With rev-vdW-DF2, we obtain for Zr(cyclo[CCHCHCHCH])(N(CH3)2)3 adsorbed on Al-terminated D023-ZrAl3(110) a q_Bader(ads) of -1.46 e, a change in work function due to adsorption of one adsorbate per 2.45 nm² of -0.59 eV and a maximum harmonic vibrational wavenumber of the adsorbate of 3125 1/cm.
With r2SCAN+rVV10, we obtain for O₂ adsorbed on the (10-10) face of β-Si₃N₄ carrying 4.5 × 10¹⁴ cm⁻² NH₂ and 4.5 × 10¹⁴ cm⁻² NH (not dissociated, surface concentration 0.76E14 cm-2) (remark: at best metastable, as a reacted form is lower in r2SCAN+rVV10) a total Bader charge summed over the adsorbate atoms, net of nuclear charge of -0.02 e, an E_vac(after adsorption) − E_vac(before adsorption) of 0.00 eV and a magnitude of the net Hirshfeld spin moment on the adsorbate of 1.97 μ_B.
With rev-vdW-DF2, we obtain for SiH₂CH₃ on Si-terminated TaSi₂(10-12) with 3.9 preadsorbed N(CH₃)₂ per nm² (lateral cell area: 1.53 nm²) (remark: the surface itself rearranges) a q_Bader(ads) of -0.49 e, an adsorption-induced work function shift Δφ of -0.11 eV and a maximum harmonic vibrational wavenumber of the adsorbate of 3040 1/cm.
Calculations on NH₂(ads) on CH₂CHCH₂-precovered Ir(111) with a CH₂CHCH₂ areal density of 2.9 × 10^14 cm⁻² (lateral cell area: 1.03 nm²) with rev-vdW-DF2 yield a q_Bader(ads) of -0.25 e, an adsorption-induced work function shift Δφ of -0.22 eV and a maximum harmonic vibrational wavenumber of the adsorbate of 3416 1/cm.
Calculations on Mo(CO)₆ adsorbed on fluorinated bixbyite In₂O₃(111) with 3.4 bridging F per nm² (not dissociated, surface concentration 0.56E14 cm-2) with r2SCAN+rVV10 yield a total Bader charge summed over the adsorbate atoms, net of nuclear charge of -0.01 e and an E_vac(after adsorption) − E_vac(before adsorption) of -0.37 eV.
With r2SCAN+rVV10, we obtain for CoCp(CO)2 adsorbed on bare hexagonal La2O3(0001) (not dissociated, surface concentration 0.83E14 cm-2) a total Bader charge summed over the adsorbate atoms, net of nuclear charge of -0.21 e and an E_vac(after adsorption) − E_vac(before adsorption) of 0.41 eV.
Calculations on GaMe3 adsorbed on hydroxylated α-Al2O3(0001), with 5.1 terminal OH and 5.1 bridging OH per nm² (not dissociated, surface concentration 0.73E14 cm-2) with r2SCAN+rVV10 yield a total Bader charge summed over the adsorbate atoms, net of nuclear charge of -0.03 e and an E_vac(after adsorption) − E_vac(before adsorption) of 0.15 eV.
Calculations on SiH₃(NiPr₂) on fluorinated rutile SnO₂(110) (4.7 terminal F and 4.7 bridging F per nm²) (not dissociated, surface concentration 0.78E14 cm-2) with r2SCAN+rVV10 (remark: the gap nearly closes, so it's sensitive to the cell and method; at best metastable, as a reacted form is lower in r2SCAN+rVV10) yield a total Bader charge summed over the adsorbate atoms, net of nuclear charge of 0.97 e, an E_vac(after adsorption) − E_vac(before adsorption) of -3.04 eV and a magnitude of the net Hirshfeld spin moment on the adsorbate of 0.97 μ_B.
With rev-vdW-DF2, we obtain for adsorbed NiCl on NiAl(110) (mixed Al/Ni termination, CH₃CH(CH₂)CH₃ precoverage 3.2 nm⁻²) (lateral cell area: 0.94 nm²) a q_Bader(ads) of -0.88 e, an adsorption-induced work function shift Δφ of 0.53 eV and a maximum harmonic vibrational wavenumber of the adsorbate of 381 1/cm.
With r2SCAN+rVV10, we obtain for GeH₄ on hydroxylated β-Ga₂O₃(010) (5.8 terminal and 5.8 bridging OH per nm²) (not dissociated, surface concentration 0.73E14 cm-2) a total Bader charge summed over the adsorbate atoms, net of nuclear charge of 0.03 e and an E_vac(after adsorption) − E_vac(before adsorption) of -0.08 eV.
With rev-vdW-DF2, we obtain for CH₂(ads) on CH₂CHCHCH₂-precovered Ru(0001) with a CH₂CHCHCH₂ areal density of 2.0 × 10^14 cm⁻² (lateral cell area: 1.02 nm²) a q_Bader(ads) of -0.50 e, an adsorption-induced work function shift Δφ of -0.11 eV and a maximum harmonic vibrational wavenumber of the adsorbate of 2923 1/cm.
Calculations on SiH₄ adsorbed on the Si-terminated NiSi₂(111) surface pre-covered by 7.8 Cl nm⁻² (lateral cell area: 1.15 nm²) with rev-vdW-DF2 yield a q_Bader(ads) of 0.01 e, an adsorption-induced work function shift Δφ of 0.00 eV and a maximum harmonic vibrational wavenumber of the adsorbate of 2181 1/cm.
With rev-vdW-DF2, we obtain for CH₃CHI adsorbed on the Rh(111) surface precovered with 9.9 × 10^14 F atoms/cm² (lateral cell area: 1.01 nm²) (remark: an adsorbed state may be short-lived) a q_Bader(ads) of 0.57 e, an adsorption-induced work function shift Δφ of -1.26 eV and a maximum harmonic vibrational wavenumber of the adsorbate of 3069 1/cm.
With rev-vdW-DF2, we obtain for SiH₄ adsorbed on an IrSi(011) slab (axes b < a < c), Si-terminated and precovered with 8.9 Cl per nm² (lateral cell area: 1.57 nm²) a q_Bader(ads) of 0.01 e, an adsorption-induced work function shift Δφ of 0.00 eV and a maximum harmonic vibrational wavenumber of the adsorbate of 2180 1/cm.
With rev-vdW-DF2, we obtain for CH3 adsorbed on Mo(110) precovered with 1.8 CH2CHCHCH2 per nm² (1.12 nm² cell) (remark: the layer has a lower arrangement that the search missed) a q_Bader(ads) of -0.54 e, an adsorption-induced work function shift Δφ of -0.16 eV and a maximum harmonic vibrational wavenumber of the adsorbate of 2820 1/cm.
With rev-vdW-DF2, we obtain for SiH₃SiH₂ adsorbed on a Ni/Si-terminated NiSi(111) slab already carrying 0.6 iPr-dad per nm² (1.54 nm² cell, iPr-dad: 1,4-diisopropyl-1,4-diazabutadiene) a q_Bader(ads) of -0.07 e, an adsorption-induced work function shift Δφ of 0.11 eV and a maximum harmonic vibrational wavenumber of the adsorbate of 2141 1/cm.
With r2SCAN+rVV10, we obtain for SiMe3(NMe2) adsorbed on bare TiC(100) (coverage 0.82 per nm², intact) a total Bader charge summed over the adsorbate atoms, net of nuclear charge of -0.07 e and a ΔWF on adsorption of -0.77 eV.
With r2SCAN+rVV10, we obtain for MeOH adsorbed on bare anatase TiO2(001) (not dissociated, surface concentration 0.78E14 cm-2) (remark: the real surface's reconstruction is left out; the surface is metastable, as it has a lower form; at best metastable, as a reacted form is lower in r2SCAN+rVV10) a total Bader charge summed over the adsorbate atoms, net of nuclear charge of 0.07 e and an E_vac(after adsorption) − E_vac(before adsorption) of -0.59 eV.
With rev-vdW-DF2, we obtain for SiHI₂ on Si-terminated CoSi₂(111) with 3.6 preadsorbed CO per nm² (lateral cell area: 1.12 nm²) a q_Bader(ads) of 0.01 e, an adsorption-induced work function shift Δφ of -0.12 eV and a maximum harmonic vibrational wavenumber of the adsorbate of 2087 1/cm.
Calculations on atomic Ti adsorbed on Al-terminated γ-TiAl(110) precovered with 17.5 Al per nm² (1.37 nm² cell) with rev-vdW-DF2 yield a q_Bader(ads) of 0.57 e, an adsorption-induced work function shift Δφ of -0.28 eV and a maximum harmonic vibrational wavenumber of the adsorbate of 210 1/cm.
Calculations on ZnEt2 adsorbed on GaN(0001), with H on three in four of the top Ga atoms (coverage 0.95 per nm², intact) with r2SCAN+rVV10 (remark: partly dissociated, with a bond stretched by over 18%; the slab has an unscreened polarization field; at best metastable, as a reacted form is lower in r2SCAN+rVV10; a bond of the surface opens) yield a total Bader charge summed over the adsorbate atoms, net of nuclear charge of 0.14 e and an E_vac(after adsorption) − E_vac(before adsorption) of -1.16 eV.
Calculations on Al(CH3)2 adsorbed on Al/Co-terminated CoAl(110) precovered with 3.3 CH2CHCH2 per nm² (0.91 nm² cell) with rev-vdW-DF2 yield a q_Bader(ads) of 0.47 e, an adsorption-induced work function shift Δφ of 0.26 eV and a maximum harmonic vibrational wavenumber of the adsorbate of 3038 1/cm.
With r2SCAN+rVV10, we obtain for WOCl₄ on NH-terminated TiN(111), with 1 ML NH in the next-layer N sites (not dissociated, surface concentration 1.08E14 cm-2) (remark: an idealized termination) a total Bader charge summed over the adsorbate atoms, net of nuclear charge of -0.84 e, a ΔWF on adsorption of 3.17 eV and a magnitude of the net Hirshfeld spin moment on the adsorbate of 0.98 μ_B.
Calculations on AlH(CH₃)₂I on the θ-CuAl₂(101) surface terminated by Al and Cu with rev-vdW-DF2 (remark: a bond is so stretched that an adsorbate may be little more than its pieces; some starts fell apart, so it may be short-lived) yield a q_Bader(ads) of -0.59 e, a change in work function due to adsorption of one adsorbate per 1.41 nm² of -0.10 eV and a maximum harmonic vibrational wavenumber of the adsorbate of 3003 1/cm.